At the ωB97X-D3(BJ) level, the gas-phase conversion of SiH2ClN(CH3)2 to SiHCl2N(CH3)2 via protonolysis by HCl with release of H2 shows a reaction entropy at 298 K and 1 bar of -19.6 J/(mol K) and a zero-point contribution to the reaction enthalpy of -8.4 kJ/mol.

At the HSE06 on r2SCAN geometries level, a PKA on the Hf sublattice of HfO2 (baddeleyite, monoclinic angle β = 99°, a < b < c, 7 O nearest neighbours, 192-atom box at 0 K, PKA ~3° off the line of a bond, moving toward that neighbour, 3° off the direction to a bonded neighbour, 112° from c, path passing 0.2 Å from the O atom 2.0 Å in front, single trajectory with a 51.4 eV PKA) (remark: not checked against measurements) shows an energy stored in the relaxed damage of 13.66 eV.

At the r2SCAN level, an O atom (bonded to 2 Ga and 1 Zn; 3.45 Å from the defect) at an O vacancy (charge +2; the missing O was bonded to 1 Ga and 3 Zn; nearest metals Zn at 2.3 Å, Zn at 2.4 Å, Zn at 2.7 Å, Ga at 3.0 Å and Ga at 3.5 Å) in amorphous gallium-zinc oxide (1:2 Ga:Zn) (remark: such values missed their lab check; a learned potential made the glass) shows a quadrupole coupling C_Q of ¹⁷O of 5.64 MHz and a field-gradient asymmetry η of 0.39.

According to r2SCAN on HSE06 geometries, a substitutional fluorine impurity at the oxygen site neighboring a substitutional indium impurity at the tin site in rutile SnO2 (space group P42/mnm, #136) (charge +1, spin 1/2, about Cs symmetry, nucleus: Sn with 6 O at 2.00 to 2.17 Å, 2.17 Å from the atom with the most spin) (remark: the isotropic part lacks core polarization) has an isotropic ¹¹⁹Sn hyperfine coupling a of 123 MHz and an axial ¹¹⁹Sn hyperfine coupling b (A∥ = a + 2b) of 4.18 MHz.

At the PBEsol level, perovskite-type CaTiO3 with 2 Ca replaced by K and 1 O removed, per 8 formula units (lowest-energy ordering sampled, stress-free Pm structure) (remark: not checked against measurements) shows a calculated band gap of 2.38 eV.

At the harmonic transition-state theory on rev-vdW-DF2 level, Rh(CH2CHCH2)(CO)2_ads → Rh(CO)2_ads + CH2CHCH2_ads on the Rh(111) slab (areal density of preadsorbed CH2CHCH2 = 2.0 nm⁻²) (supercell area of 1.01 nm²) (remark: this method missed its lab check on clean surfaces' barriers; the layer rearranges into a higher form than its reference, and a lower one may exist; DFT didn't follow the whole path; may be too fast, as any rise to the separated fragments isn't counted) shows a log10 of the forward rate constant in s⁻¹ (200 °C) of 2.4, a log10 of the forward rate constant in s⁻¹ (300 °C) of 4.2, a log10 of the forward rate constant in s⁻¹ (400 °C) of 5.4 and a log10 of the reaction probability per collision from the gas (300 °C, if the layer doesn't block it) of 0.0.

At the HSE06 ΔSCF level, an N atom (bonded to 1 H at 1.01 Å and 3 Ga at 1.93 to 1.95 Å; bonded to the added H; 0.9 Å into the GaN from the interface at the N face (000-1) of GaN) at interstitial H (charge +1; 0.1 Å into the amorphous SiO2 from the interface at the N face (000-1) of GaN) in a stack of GaN with SiO2 films on its polar faces (remark: atoms' shifts narrowly missed their lab check; one small model of the interface) shows a core-level N 1s binding-energy shift (relative to the same atom without the defect) of 0.62 eV.

At the BEEF-vdW on rev-vdW-DF2 geometries level, an ordered monolayer of the thiol C10H5F17S (R-SH → RS* + ½ H2, R = 1H,1H,2H,2H-perfluorodecyl) on adsorbate-free Nb(110) surface (3.26 × 10¹⁴ molecules/cm², 1 per cell) (remark: not checked against measurements) shows a reaction energy per molecule (from the uncoated surface and the gas, negative if favourable) of -3.25 eV and a work function of the uncoated surface of 4.68 eV.

According to r2SCAN+rVV10, the (10-10) surface of GaN, capped with one OH per top-layer Ga and one H per top-layer N, in which 2.0 OH per nm² have been replaced by Cl (0.99 nm² supercell) (remark: from a provisional projection) has a mean ICOHP of the intact back bonds to N before the modification (surface Ga bonded to 1 Cl of the added atoms) of -5.52 eV and a mean ICOHP of the intact back bonds to N after the modification (surface Ga bonded to 1 Cl of the added atoms) of -5.55 eV.

According to optB86b-vdW on r2SCAN geometries, dissolved Nb in Ti2N (space group P42/mnm) (rich limits set by the pure elements or spontaneous vacancies, ignoring other compounds) (remark: not checked against measurements) has an equilibrium activation energy of diffusion as an interstitial, from its most stable site (Ti-rich) of 5.59 eV and an equilibrium activation energy of diffusion as an interstitial, from its most stable site (N-rich) of 7.76 eV.

According to B3LYP-D4/C-PCM, In–N bond scission in In(OH)2(H2O)-NHIn(OH)2(H2O), a molecular model of InN, via acidic hydrolysis with H3O⁺ in water (hydrolytic pathway, 1 M etchant, 3 added explicit waters) (remark: this method missed its lab check; the metal has fewer neighbors than in many solids, so may react far more easily than its film; the metal may hold too few waters; ωB97M-V's barriers on metals are below measured ones; forms with a further bridge, which can be much lower, were left out) has a Gibbs energy rise at 25 °C (between the two points that set ωB97M-V's barrier) of 86.7 kJ/mol.

At the r2SCAN level, a Ga atom (bonded to 4 O; 3.76 Å from the defect) at an O vacancy holding two H (charge 0; as two H on metals; the missing O was bonded to 2 Ga and 2 Zn; nearest metals Ga at 2.2 Å, Ga at 2.4 Å, Zn at 2.5 Å, Zn at 2.6 Å and Ga at 3.6 Å) in amorphous gallium-zinc oxide (2:1 Ga:Zn) (remark: such values missed their lab check; a learned potential made the glass) shows a quadrupole coupling C_Q of ⁷¹Ga of 12.2 MHz and a field-gradient asymmetry η of 0.70.